DFT results

CdI$_2$, 2D slab, two layers, parallel, I over a deeper I
functional: r2SCAN meta-GGA
ionization potential: 6.6 eV

BiSbTe3, sheet, two layers, turned 180°, Te over Te
functional: PBEsol+D3(BJ)
remark: doubtful
electron affinity: 4.3 eV

CdHg$_2$Zn$_3$S$_6$ (space group Cm, No. 8)
functional: DFT (PBEsol)
hole mass (harmonic mean over directions): 0.219 m_e

TaTiRu2Rh2Co2 (space group Pmmm), 2 + 2 superlattice
functional: DFT (PBE)
calculated band gap: 0.0 eV

Ge$_4$S$_2$TeSe (space group Pm, No. 6), 3 + 3 superlattice
functional: r2SCAN meta-GGA
remark: doubtful: it includes the strain energy of another functional's geometry
formation energy: -0.1 eV per atom

cubic SrCl$_2$
functional: r2SCAN meta-GGA
bulk modulus: 37 GPa
measured: bulk modulus 33.5 GPa (fluorite, single crystal, 300 K, adiabatic, Hill average from single-crystal elastic constants, ultrasonic pulse)

MoTe$_2$, 2D slab, two layers, turned 180°, Te over Mo
functional: GLLB-SC
calculated smallest direct gap: 1.526 eV

TiSi$_2$C$_3$ (space group P6$_3$mc, No. 186)
functional: DFT (PBEsol)
volume: 11 Å³ per atom

Pb$_2$HfTiN$_4$ (space group Pmc2$_1$, No. 26), 2 + 2 superlattice
functional: DFT (PBEsol)
bulk modulus: 82 GPa

Cu$_6$GaSn (space group P$\bar{6}$m2, No. 187), 1 + 1 superlattice
functional: DFT (PBE)
volume: 14 Å³ per atom

YHfC$_4$ (space group Pmmm, No. 47)
functional: DFT (PBEsol)
lattice constant a: 2.733 Å
lattice constant b: 3.615 Å
lattice constant c: 6.120 Å
density: 8.664 g/cm³
mean distance to the nearest neighbour: 1.887 Å
mean distance from Hf to its 12 nearest neighbours: 2.388 Å

NbS$_2$, 2D slab, two layers, turned 180°, S over Nb
functional: DFT-LDA
density of states within about 0.2 eV of the Fermi level: 0.643 states/eV per atom